Calculated properties

According to r²SCAN, a P(B) center in W3B2 (P4/mbm, tetragonal) (substituted fraction x = 1/12) has a cell parameter a of 6.071 Å, a unit cell dimension c of 3.172 Å, an average distance from the dopant atom to the nearest neighboring atom of 2.204 Å and a per-atom volume change ΔV/V_0 of 1.842 %.

At the HSE06 level, Al3BP3As (Pmm2) shows a cell parameter a of 3.698 Å, a b lattice parameter of 7.511 Å and a unit cell dimension c of 5.340 Å.